DFT results

loss of one Cl atom from adsorbed MoOCl₄ to the Mo(321) surface, leaving MoOCl₃* and Cl*, at a CH₃ precoverage of 7.2 per nm², A = 1.11 nm² by r2SCAN+rVV10//rev-vdW-DF2 (remark: the same calculation in rev-vdW-DF2 missed its lab check on clean surfaces' barriers; the layer rearranges into a higher form than its reference, and a lower one may exist; the saddle has no imaginary mode on a rigid slab; the search may have missed a lower arrangement of the layer) → transition-state energy relative to the adsorbed reactant 0.30 eV
amorphous oxide with a metal composition of In:Ga:Zn = 2:3:1, O atom (neighbours Ga at 1.82 Å (which has 4 O), Ga at 1.84 Å (4 O), In at 2.25 Å (6 O)), sample 3, generated by quenching, no defect introduced by LAK ΔSCF on r2SCAN geometries (remark: not checked against measurements; a learned potential made the glass) → core-electron binding energy shift ΔCEBE of O 1s from the O mean in the defect-free film 0.04 eV